Formula & Space group & Functional & ⟨d⟩ from the C site to its 4 NNs [Å] \\
\hline
CSi$_3$ & #11 & r²SCAN & 1.929 \\
Ge3C & Cm & PBEsol & 2.086 \\
SnCSi$_2$O$_8$ & #5 & PBE & 1.396 \\
CSi$_4$ & #5 & PBEsol & 1.940 \\
SiC & #6 & PBEsol & 1.790 \\